{"compound": "ordered Hg₀.₅Cd₀.₅Te", "space_group": "P4̄m2, No. 115", "method": "r2SCANh", "calculated band-gap energy [eV]": 0.75}
{"compound": "wurtzite InSb", "method": "QSGW", "calculated band-gap energy [eV]": 0.43, "expt.": "InSb (zincblende, F-43m): band gap 0.17 eV (300 K)"}